Task: estimate the HSE06 result for a (10-10)-oriented CoSnF6 surface [R-3] (t_film = 7.6 Å).
Answer: conduction band minimum below the vacuum level 5.88 eV

Task: estimate the r2SCAN+rVV10 result for an atomically thin sheet of Sn3S3Se2Te [Cm] (2-layer) (remark: doubtful: the smearing may have much effect on the result).
Answer: conduction band minimum below the vacuum level 5.75 eV

Task: estimate the HSE12s result for an atomically thin sheet of PdGeSe4 [P2/m] (1 monolayer).
Answer: conduction band minimum below the vacuum level 5.22 eV

Task: estimate the HSE06+D3 result for an atomically thin sheet of RhPCl2 [P3m1] (3-layer) (remark: doubtful).
Answer: conduction band minimum below the vacuum level 6.13 eV